Sc4TiO8 (space group Amm2) was studied in r²SCAN, where its density equals 3.53 g/cm³ and its cohesive energy equals 7.05 eV/atom.
Be3Hf2O7 (space group P-42_1m, #113) was studied in r²SCAN, where its density equals 7.58 g/cm³, its energy above competing phases equals 128 meV/atom and its cohesive energy equals 6.93 eV/atom.
Cu4SiS5 (space group I-4, #82) was studied in r²SCAN, where its density equals 4.22 g/cm³, its energy above competing phases equals 0 meV/atom, its cohesive energy equals 3.99 eV/atom and its states at Fermi level equals 0.61 per eV per atom.
Ta2IrAl3 (space group P63/mmc) was studied in r²SCAN, where its density equals 11.53 g/cm³, its energy above competing phases equals -60 meV/atom, its cohesive energy equals 6.29 eV/atom and its states at Fermi level equals 0.51 per eV per atom.
Within r²SCAN, KNO3 phase II is found to have a density of 2.16 g/cm³, an energy above competing phases of -145 meV/atom and a cohesive energy of 3.87 eV/atom. Experimentally, it has a density of 2.11 g/cm³ (saltpeter, 283.8 K) and a cohesive energy of 1804.1 kJ/mol (298 K).
Ge4As3 (space group R-3m, #166) was studied in optB86b-vdW, where its density equals 6.01 g/cm³, its energy above competing phases equals 96 meV/atom and its states at Fermi level equals 0.26 per eV per atom.
Within r2SCAN+D4, C16H20B2N2 (space group P2_1/c, #14) is found to have a density of 1.23 g/cm³ and an energy above competing phases of 304 meV/atom.
Ce3MnC3 (space group Cmcm) was studied in r²SCAN, where its density equals 7.29 g/cm³, its energy above competing phases equals 26 meV/atom, its cohesive energy equals 5.71 eV/atom and its states at Fermi level equals 0.73 per eV per atom.
SrCaMg4BiSb3 (space group P21/m) was studied in r²SCAN, where its density equals 4.31 g/cm³, its energy above competing phases equals 118 meV/atom and its cohesive energy equals 2.82 eV/atom.
Ac3Co2NbO9 (space group P2_1/c, #14) was studied in r2SCAN+U, where its density equals 8.55 g/cm³ and its energy above competing phases equals -30 meV/atom.
Within r2SCAN+rVV10, CsSb (space group Pnma, #62) is found to have a density of 4.65 g/cm³, an energy above competing phases of 47 meV/atom, a cohesive energy of 2.36 eV/atom and a states at Fermi level of 0.34 per eV per atom. As measured, CsSb (P212121) has a density of 4.58 g/cm³ (X-ray).
CuPdO2 (space group Pmmm) was studied in r²SCAN, where its density equals 7.19 g/cm³, its energy above competing phases equals 47 meV/atom, its cohesive energy equals 4.08 eV/atom and its states at Fermi level equals 0.28 per eV per atom.